Task: estimate the HSE06 result for O-deficient, Ca-doped monoclinic HfO₂ (P21/c), 9.38% of cation sites holding Ca and 4.69% of O sites empty for charge neutrality (cell and ions relaxed to zero stress, single Hf₂₉Ca₃O₆₁ SQS cell) (remark: not checked against measurements).
Answer: calculated VBM–CBM gap (counting any defect levels) 5.2 eV

Task: estimate the r2SCAN ΔSCF on r2SCAN+rVV10 geometries result for an N atom (in C8H24N4Ta; bonded to 2 C and Ta; N-C 1.45 Å, N-Ta 2.04 Å) of reacted Ta(NMe2)5 (split into C8H24N4Ta (on Al and Ru), C2H5N (on Al and Ru) and H (on Ru)) on bare (110) face of RuAl (coverage 1.00 × 10¹⁴ cm⁻²) (remark: not checked against measurements; other products may be lower).
Answer: initial-state part of the N 1s shift (relative to N bonded to 2 C and Ta in gaseous Ta(NMe2)5, the mean over its unlike such atoms, after adding the adsorbate-free surface's work function) 1.78 eV

Q: What does r2SCAN with HSE06 band edges give for substitutional Cl (Cl_Ge) in alpha-germanium (atoms exchanged with reservoirs of the pure elements) (remark: an unsure finite-size correction; not checked against measurements)?
A: The midgap formation energy is 2.21 eV and the stable charge state q at midgap E_F is 0.00 e.

Task: estimate the ωB97M-V//ωB97X-D3(BJ) result for the gas-phase dissociation MoCpBr⁻ → MoBr + Cp⁻ (remark: not checked against measurements).
Answer: energy change on dissociation at 0 K 3.00 eV

Task: estimate the PBEsol ΔSCF on r2SCAN+rVV10 geometries result for a C atom (bonded to 3 H and C; C-C 1.53 Å) of gaseous pentamethylcyclopentadiene (C5Me5H) (isolated molecular species).
Answer: C 1s ionization potential (IP, relative to vacuum, aligned to one experimental line) 290.29 eV and carbon 1s core-electron binding energy shift (ΔCEBE) from C bonded to 4 H in gaseous CH₄ -0.55 eV

Task: estimate the ωB97M-V/C-PCM//B3LYP-D4 result for the breaking of the Ge-O bond in a cluster model of GeO₂, Ge(OH)₃-OGe(OH)₃, by HF with H₃O⁺ participation in the aqueous phase (extra explicit H2O: 3, etchant: 1 mol/L, preassociated, mechanism: associative) (remark: this method missed its lab check; in ωB97M-V/SMD it lies below a neighboring minimum, so is no barrier from that side).
Answer: ΔG(separated reactants → TS2) at 25 °C (H transfer) 25.9 kJ/mol

Q: What does rev-vdW-DF2 give for a 5-layer stack of WS2 in AbA CaC AbA BcB CaC stacking (anion positions in capital letters, lowest atomic plane first) (remark: not checked against measurements)?
A: The vdW gap d_vdW between layers 1 and 2 from the bottom (atomic plane to atomic plane) is 3.051 Å, the vdW gap d_vdW between layers 2 and 3 from the bottom (atomic plane to atomic plane) is 3.050 Å, the vdW gap d_vdW between layers 3 and 4 from the bottom (atomic plane to atomic plane) is 3.050 Å and the vdW gap d_vdW between layers 4 and 5 from the bottom (atomic plane to atomic plane) is 3.051 Å.

Task: estimate the r2SCAN with semicore states result for an O atom (bonded to 3 In and 1 Zn at 2.11 to 2.16 Å) in amorphous In-Ga-Zn-O (In:Ga:Zn = 10:1:1) (pristine structure from quench run 1) (remark: such values missed their lab check; a learned potential made the glass).
Answer: ¹⁷O quadrupolar coupling constant C_Q 1.76 MHz

Q: What does r2SCAN give for wurtzite AlN containing 41.7 at.% lutetium relative to total cations (σ = 0, Al₂₈Lu₂₀N₄₈ SQS (one configuration), homogeneous P reversal, wurtzite → h-BN-like → inverted wurtzite) (remark: not checked against measurements)?
A: The ΔE_sw (switching barrier) is 137.1 meV per formula unit, the energy offset of the reversed-polarization state from the starting state, without dopant migration is -5.2 meV per formula unit and the P_s = ΔP/2 along the c axis is 103.6 μC/cm2.

Q: What does ωB97M-V/SMD//B3LYP-D4 give for the Ge(OH)₃-OGeH₃ cluster model of GeO₂ at the first transition state of germanium–oxygen bond scission by HF₂⁻ in water (3 further explicit waters, etchant at 1 mol/L, associative path; at this point: Ge-F forms)?
A: The Ge-O WBO (bond to leaving group) is 0.74, the IAO-derived charge of the germanium center is 1.74 e, the leaving-oxygen IAO charge is -0.92 e and the Ge-F WBO (bond being formed) is 0.17.

Task: estimate the r2SCAN result for an O atom (bonded to 2 Ga and 1 Zn; 3.11 Å from the defect) at an O vacancy holding two H (charge +2; as one H on metal and a hydroxyl; the missing O was bonded to 2 In and 1 Zn; nearest metals In at 2.0 Å, Zn at 2.5 Å, Zn at 2.8 Å, Zn at 3.7 Å and Ga at 4.0 Å) in low-density a-InGaZnO₄ model with ρ = 4.75 g·cm⁻³ (remark: such values missed their lab check; a learned potential made the glass; includes a lasting rearrangement of the glass).
Answer: ¹⁷O quadrupolar coupling constant C_Q -4.45 MHz and quadrupolar asymmetry 0.87

Task: estimate the HSE06 (partly with r2SCAN force constants) + T-matrix result for a substitutional Ga impurity at the Mg site (Ga_Mg) in B1 magnesium monoxide (net charge +1 e) (remark: not checked against measurements; the defect's scattering is probably a little low; a weak resonance can come from the cell's size).
Answer: resonant frequency of phonon–defect scattering 5.5 THz

Q: What does LC-ωPBE-D3(BJ)/SMD//B3LYP-D4 give for the Si-O bond-breaking step in wet etching of low-k SiCOH (modeled by the Si(CH₃)₂F-OSiH₃ cluster) by aqueous HF₂⁻ (1 M etchant, 3 more waters treated explicitly, associative channel) (remark: this method missed its lab check)?
A: The activation free energy at 25 °C (largest rise from the reactants or any earlier minimum) is 66.9 kJ/mol and the log10 of the Eyring rate constant per bond (s⁻¹) at 25 °C and 1 M etchant is 1.1.

Task: estimate the PBE0-D3(BJ)//ωB97X-D3(BJ) result for the gas-phase dissociative ionization e⁻ + MgCl(NMe2) → MgCl + NMe2⁺ + 2 e⁻ (remark: not checked against measurements; a ground state's spin is unsure; the ion is taken intact, though it has a lower isomer).
Answer: 0 K thermochemical threshold energy 11.31 eV

Q: What does one-shot HSE06 on r2SCAN+rVV10 orbitals and geometries give for a free-standing rutile (P42/mnm) TiO₂(110) slab with 4 cation layers (bare surfaces) (remark: not checked against measurements; one-shot gaps come out too wide in this compound; the k-mesh can miss a band edge)?
A: The mean of the top- and bottom-surface EAs is 4.33 eV and the calculated VBM–CBM gap (counting any surface states) is 4.1 eV.

Q: What does scalar-relativistic LDA give for an isolated neutral F–Hf atom pair (lowest-energy state found, classical scattering from the repulsive branch, as a function of c.m. collision energy) (remark: not checked against measurements)?
A: The momentum-transfer cross section at 100 eV is 2.85 Å², the momentum-transfer cross section at 300 eV is 1.78 Å², the momentum-transfer cross section at 1000 eV is 0.953 Å² and the momentum-transfer cross section at 3000 eV is 0.471 Å².

Q: What does r2SCAN molecular dynamics give for the O recoil in hafnium(IV) oxide (monoclinic baddeleyite structure, axes a < b < c, β = 99°, bonded to 4 Hf, 192-atom cell at 0 K, kicked along [-1 0.34 0.28], 20° from pointing at a bonded neighbour, on a line that passes 0.7 Å from the Hf atom 2.0 Å ahead) (remark: not checked against measurements)?
A: The stored defect energy after relaxation (29.7 eV PKA) is 4.91 eV.

Q: What does HISS give for F on O's site in amorphous Ga2O3 (remark: a learned potential made the glass; not checked against measurements)?
A: The width (standard deviation) of the distribution over sites of V_O filling energies (from half a molecule of F₂, charge going from 0 to +1, E_F = E_CBM) is 0.26 eV and the width (standard deviation) of the distribution over sites of V_O filling energies (from half a molecule of F₂, charge going from +2 to +1, E_F = E_CBM) is 0.61 eV.

Task: estimate the HSE06-D3(BJ)//r2SCAN+rVV10 result for butylamine adsorbed on amorphous Si3N4 with 4.3 NH2 and 4.3 NH per nm² (1.16 nm² cell) (remark: not checked against measurements; one patch of a glass that a learned potential made; the slab has a lower form).
Answer: energy of molecular adsorption, with negative values meaning bound -0.92 eV

Task: estimate the HSE06 result for Pt3Al [I4/mcm] (r2SCAN structure) (remark: the lattice has imaginary phonons at 295 K in one or more functionals).
Answer: ballistic conductance per unit area across the (001) plane 0.512 ×10¹⁵ S/m², ballistic conductance per unit area across the (100) plane 0.589 ×10¹⁵ S/m², ballistic conductance per unit area across the (110) plane 0.610 ×10¹⁵ S/m², ballistic conductance per unit area across the (101) plane 0.586 ×10¹⁵ S/m² and ballistic conductance per unit area across the (111) plane 0.599 ×10¹⁵ S/m²

Task: estimate the HSE06 result for Ti on Si's site in 4H-SiC [P63mc] (on the 2a site with 4 C neighbours at a mean 1.88 Å) (remark: this method missed its lab check).
Answer: maximum stable charge state 0.00 e and lowest stable net charge -1 e

Task: estimate the LAK + Boltzmann transport with a constant mean free path result for Ni₁₂P₇Y₂ [P-6, #174] (relaxed using the r2SCAN functional) (remark: the same calculation in r2SCAN missed its lab check; so anisotropic that a polycrystal's value can lie far from the mean).
Answer: single-band carrier concentration at 295 K from the absolute value of the mean R_H 1.23 ×10²² cm⁻³ and μ_H(295 K) per nm of mean free path 1.83 cm²/(V s)

Task: estimate the r2SCAN+rVV10 result for an F atom (bonded to N; one of 3 alike) of intact adsorbed NF3 on clean (111) surface of rhodium (coverage 1.01 × 10¹⁴ cm⁻²) (remark: at best metastable, as a reacted form is lower).
Answer: fluorine–nitrogen bond length 1.41 Å and height h above the top non-H atom of the adsorbate-free slab 2.8 Å

Task: estimate the PBEsol (partly with r2SCAN force constants) + T-matrix and Boltzmann transport result for H on O's site in wurtzite BeO [P63mc] (charge +1, no free-carrier scattering, 1e20 defects/cm³) (remark: the same calculation in r2SCAN missed its lab check on dopants that give free carriers; the defect's scattering is probably a little low).
Answer: lattice thermal conductivity perpendicular to the c axis at 300 K 204 W/(m·K) and κ_L ∥ c at 300 K 206 W/(m·K)

Task: estimate the CCSD(T) with measured sublimation enthalpies result for the reaction Ru(C6H6)(chd)(g) + 5 H2(g) → Ru(s) + 6 C2H4(g) (chd: 1,3-cyclohexadiene).
Answer: reaction enthalpy at 298 K 0.57 eV

Task: estimate the rev-vdW-DF2 result for the reaction Ir(CH2CHCH2)(CO)3(g) → Ir(s) + 13/4 C(s) + 3/2 CO2(g) + 5/4 CH4(g) (remark: this method missed its lab check, putting depositions too far uphill).
Answer: electronic energy of reaction -3.53 eV, ΔG at 200 °C with each gas at 1 bar -4.22 eV, ΔG at 300 °C with each gas at 1 bar -4.36 eV and ΔG at 400 °C with each gas at 1 bar -4.49 eV

Task: estimate the RPBE//rev-vdW-DF2 result for the reaction TiCpNCl* → TiNCl* + (Cp)* on N/Ti-terminated TiN(100) (remark: this method puts whole depositions too far uphill).
Answer: ΔE of reaction with adsorbates at infinite separation 1.43 eV

Task: estimate the PBEsol on HSE06 geometries result for the In–O complex (In_Si–Oᵢ) in diamond cubic elemental silicon [Fd-3m, #227] (charge 0, spin 1/2, about Cs symmetry, nucleus: Si with 4 Si at 2.35 to 2.37 Å, 3.73 Å from the atom with the most spin, mean of 2 alike).
Answer: spin-up minus spin-down electron count in the atom's Voronoi cell 0.030 electrons

Task: estimate the r2SCAN result for the bcc W(110) / 1 atomic plane of bcc Mo(110) / bcc W(110) junction (bottom layer first, strain at most 0.4%, close-packed rows parallel) (remark: an idealized interface).
Answer: electrons lost per unit area by the lower W (Bader analysis, negative if gained) -0.8 e/nm², net charge per unit area of the Mo from Bader analysis 1.6 e/nm² and Bader charge per area on the upper W (positive = electron loss) -0.8 e/nm²

Task: estimate the r2SCAN result for a Ga atom (neighbours O at 1.81, 1.86 and 1.87 Å; H at 1.65 Å; nearest metal Ga at 2.72 Å; 1.65 Å from the defect) at an O vacancy holding one H (charge 0; as H on metal; the missing O was bonded to 2 Ga and 1 Zn; nearest metals Ga at 1.8 Å, Zn at 2.0 Å, Ga at 2.2 Å, Ga at 2.6 Å and Ga at 2.8 Å) in amorphous Ga-Zn oxide (Ga:Zn = 5:1) (remark: a learned potential made the glass; this form is never the stable one in HSE06).
Answer: s-projected atomic spin population (PAW sphere) 0.003 electrons, l = 1 projected spin population in the atom's PAW augmentation sphere 0.017 electrons and net spin of d character in the atom's projector augmented-wave sphere 0.004 electrons

Task: estimate the optB88-vdW on rev-vdW-DF2 geometries result for an ordered monolayer of the amine C18H39N (R-NH2 → RNH2*, R = octadecyl) on (111) face of bare copper (remark: this kind of calculation missed its lab check).
Answer: molecular areal density of lowest energy per molecule (candidates 3.64, 4.55 and 5.21) 3.64 molecules/nm²

Q: What does rev-vdW-DF2 give for the cleavage of SiH* to H* + Si* on Mo(110) with a preadsorbed O adlayer of areal density 10.7 nm⁻² (surface cell area 1.12 nm²) (remark: the layer has a lower arrangement that the search missed; the barrier may be far too high, as the path may not begin at the reactant's lowest pose; the layer rearranges into a higher form than its reference, and a lower one may exist; the saddle is mainly another motion than the bond's breaking)?
A: The Si–H distance in the transition state, breaking bond is 1.73 Å, the rigid-slab imaginary frequency at the first-order saddle point, given as a positive number is 213 cm-1, the net Bader charge on the adsorbate in the activated complex is -0.26 e and the zero-point energy contribution to the forward activation barrier is -0.06 eV.